First-principles data

* K₄N₆O₁₂Ru [R3̄]: LC-ωPBE calculated largest spacing between adjacent energy levels near the Fermi level 9.772 eV, calculated E_LUMO − E_HOMO 9.772 eV
* O₆Sc₂SrTi [Pmn2₁]: HSE calculated largest spacing between adjacent energy levels near the Fermi level 4.933 eV, calculated E_LUMO − E_HOMO 4.933 eV